We ran HSEsol on MnRuZn4 [P4/mmm, no. 123] (remark: doubtful: it relaxed to a cell whose proportions differ from the given one's by over 8%) and found that its wavenumber of the lowest-lying optical phonon at the Brillouin zone centre (negative if imaginary) is 99.98 cm^-1.
When ordered GaP0.8Sb0.2 [Imm2, no. 44] (+1% biaxial strain in the (100) plane, other dimensions held) is calculated with GLLB-SC, the calculated energy band gap is 0.98 eV.
When InGa2As3 [Imm2, no. 44] is calculated with PET-OMAD-S (machine-learned potential), the cell volume per atom is 24.5 Å^3/atom.
We ran DFT (LDA) on ordered Mg0.5Zn0.5S0.75Se0.25 [P3m1, no. 156] (+2% uniaxial strain along [11-20], other dimensions held) and found that its calculated energy band gap is 1.72 eV.